First-principles data

[DFT (r2SCAN)] calcium selenate (I41/a, No. 88), hydrogen atom occupying an oxygen lattice site, site fraction 1/16: net magnetic moment of the simulation cell (spin only) = 1 Bohr magnetons, maximum spin magnetic moment on a single atom = 0.428 Bohr magnetons
[PET-OMAD-S (machine-learned potential)] beta-SbO2 (C2/c), (110) surface, 10.1 Å film: γ_surf = 1.17 J m⁻²
[DFT (PBEsol)] BeZn4SeTe4 (Cm, No. 8), gallium atom occupying a zinc lattice site (site 4 of 4), site fraction 1/12: substitution energy E_sub = 1.18 eV
[DFT (PBEsol)] lead selenide, film with its surfaces parallel to the (001) planes, roughly 9 Å in thickness, outermost Pb sites occupied by Mg: ionization potential (IP) = 5.04 eV